Computed values

At the r2SCAN+rVV10 level, the etch step *Ga + *OH + HBr(g) → *Ga-Br + H2O(g) (HBr turning OH into H2O) on GaAs(110), with one OH on each top Ga and one H on each top As (1.35 nm² supercell) (remark: not checked against measurements; a higher saddle may lie on the way; the saddle covers only a later part of the step; the saddle covers only part of the step; the surface is metastable, as it has a lower form) shows a reverse barrier from the adsorbed products of 0.50 eV.
At the HISS level, an N dangling bond (backed by three Ga) near the interface of Si3N4 on the polar faces of Al0.25Ga0.75N (0.9 Å into the Al0.25Ga0.75N from interface 2, the N face, (000-1), of Al0.25Ga0.75N against Si3N4, total charge 0, reaction: N-H + H′2 → N-H′ + HH′) (remark: one path at one site in one model; an end point may not be fully relaxed; more than one step, with one saddle converged; the path dips below its end; not checked against measurements) shows a reverse barrier of 0.95 eV.
At the HISS level, regular Zn-O bond near the a-Al2O3/a-In3GaZn2O8 interface (0.6 Å into the amorphous In3GaZn2O8 from interface 2, total charge 0, reaction: Zn-O + H2 → Zn-H + H-O) (remark: one path at one site in one model; may include a change elsewhere in the stack; not checked against measurements) shows a reverse barrier of 1.17 eV.
At the ωB97M-V//r2SCAN+rVV10 level, the etch step *Ga + *OH + HF(g) + HF(g) → *Ga-F + HF(g) + H2O(g) (HF turning OH into H2O, with a second HF as the proton's relay, with its F going to Ga) on a-InGaZnO4, surface OH number density = 6.9 per nm² (1.16 nm² supercell) (remark: not checked against measurements; a barrierless path may exist; a higher saddle may lie on the way; one patch of a glass that a learned potential made; the product is barely a minimum; the saddle covers only a later part of the step; the saddle covers only part of the step; the surface is metastable, as it has a lower form) shows a reverse barrier from the adsorbed products of 0.02 eV.
According to RPBE, a Si dangling bond with three O back bonds near the interface of SiO2 on 4H-SiC{0001} polar faces (4.6 Å into the amorphous SiO2 from interface 1, the Si face, (0001), of 4H-SiC against SiO2, total charge 0, reaction: Si• + HF → Si-F + H) (remark: one path at one site in one model; the released atom ends up bonded, not free; an end point may not be fully relaxed; more than one step, with one saddle converged; not checked against measurements) has a reverse barrier of 3.48 eV.
At the HISS level, a Si dangling bond (three O back bonds) near the SiO2/Si(001) interface (model 2) (2.6 Å into the amorphous SiO2 from interface 1, total charge 0, reaction: Si-H → bare Si + H on a nearby anion) (remark: one path at one site in one model; the products have a lower arrangement; the same calculation in HSE06 missed its lab check) shows a reverse barrier of 0.97 eV and a ΔE = E_final − E_initial of 2.96 eV.
According to HSE06-D3(BJ)//r2SCAN+rVV10, the reaction SiHCl(g) → SiHCl* (addition to dangling bonds; the Si atom bridges the two sites) at the two atoms of one dimer (bare Ge and bare Ge) on H/Si(001)-(2×1), H-covered everywhere but the reaction site (2.36 nm² supercell) (remark: r2SCAN+rVV10 missed its lab check on barriers; a barrierless path may exist; other bonds change too) has a reverse barrier of 0.32 eV.
According to RPBE//r2SCAN+rVV10, the ligand transfer F* + BCl3 → Cl* + BFCl2, which hands Cl to a top Hf atom (originally bonded to 5 F and 3 O; already with 2 Cl in place of as many F; already 2.8 Å from its original site) on fluorinated (-111) surface of monoclinic HfO2 with 18.3 F atoms per nm² (1.31 nm² supercell) (remark: r2SCAN+rVV10 missed its lab check on barriers; a higher saddle may lie on the way; other bonds change too; the saddle covers only part of the step; the starting surface has a lower form; the surface is metastable, as it has a lower form) has a reverse barrier from the adsorbed products of 0.54 eV.